Computed values

compound; symmetry; system; theory; remark; result
stannite ZnCu2SiTe4; I-42m; Sn-for-Zn substitution (Sn_{Zn}), 1 out of 4; PET-OMat-S (machine-learned potential); -; substitution energy 1.25 eV
Zn3Mg2S2Te3; R3m; -; DFT (PBEsol); -; volume 26.0 Å³ per atom
Mg2Cd2HgS5; Cm; (010) surface, 4.1 Å film; HISS; -; electron affinity 3.36 eV
PbO2; Pnma; Si-for-Pb substitution (Si_{Pb}), 1 out of 8; vdW-DF-cx; doubtful: it includes the strain energy of another functional's geometry; substitution energy -3.86 eV